First-principles data

Within DFT (r2SCAN), Zn₀.₅₅Sn₀.₃₁Ga₀.₀₉In₀.₀₅O₁.₃₈ glass (remark: a learned potential made the glass) is found to have an ε(0) of 15.2. silicon aluminum oxynitride glass (Al/(Si+Al) = 0.27, N/(N+O) = 0.64) was studied in DFT (r2SCAN) (remark: a learned potential made the glass), where its ε(0) equals 7.98. Ta₀.₉₁Te₀.₀₉O₂.₄₅ glass was studied in r²SCAN+rVV10 (remark: a learned potential made the glass), where its material density equals 7.149 g/cc, its Young's modulus of elasticity equals 82.5 GPa, its average coordination number of the cations equals 5.41, its mean bond length ⟨d⟩ equals 1.951 Å and its energy of formation from the elements equals -2.87 eV/atom. Within r²SCAN with HSE06's shift, Ti₀.₃₈Zr₀.₃₄Ta₀.₂₈O₂.₁₄ glass (remark: a learned potential made the glass) is found to have a computed Tauc band gap of 4.27 eV and a refractive index at 633 nm of 2.248. amorphous Hf51Al49 oxynitride with 34% N was studied in r²SCAN+rVV10 (remark: a learned potential made the glass), where its material density equals 7.097 g/cc, its Young's modulus of elasticity equals 166 GPa, its average coordination number of the cations equals 5.15, its mean bond length ⟨d⟩ equals 2.005 Å and its energy of formation from the elements equals -2.76 eV/atom. Within r²SCAN+rVV10, Zr₀.₄₂Hf₀.₂₅Ti₀.₂₅Ta₀.₀₈O₂.₀₄ glass (remark: a learned potential made the glass) is found to have a material density of 6.254 g/cc, a Young's modulus of elasticity of 132 GPa, an average coordination number of the cations of 6.24, a mean bond length ⟨d⟩ of 2.074 Å and an energy of formation from the elements of -3.53 eV/atom. amorphous Si81Sc19 oxynitride with 9% N was studied in a learned potential, where its mass density ρ_m equals 2.511 g/cc, its number density of atoms equals 70.97 atoms/nm³ and its average coordination number of the cations equals 4.233. Within r²SCAN with HSE06's shift, silicon-nitrogen-hydrogen glass (31 at.% Si, 43 at.% N and 26 at.% H, mass density 2.112 g cm⁻³) (remark: a learned potential made the glass; this method failed a lab check: refractive index) is found to have a refractive index at 633 nm of 1.897.